Simulation summary

Compound	Space group	Case	Theory	Remark	Computed band gap [eV]
B2CTe	R3m, no. 160	ultrathin sheet, 2 layers	rev-vdW-DF2	-	0.00
TiPtSiGe	Pmn21	(100) surface, 5.5 Å film	DFT-PBE	-	0.00
Si2GeSn	P3m1	(11-20) surface, 4.1 Å film, hydrogen-capped	DFT-r2SCAN	-	3.08
VRuNb2O8	Immm, no. 71	-	DFT-PBEsol	doubtful	0.00